DFT results

rev-vdW-DF2//r²SCAN+rVV10 predicts that the reaction O-H* + HfCp2Me2 → O-Hf(C5H5)Me2* + CpH (HfCp2Me2 = bis(cyclopentadienyl)dimethylhafnium) on a-Al2O3 (7.2 OH/nm²) (cell footprint 1.11 nm²) (remark: r2SCAN+rVV10 missed its lab check on barriers; a lower path may exist; one patch of a glass that a learned potential made; the slab has a lower form) has a transition-state energy (relative to the separated reactants) of -0.06 eV.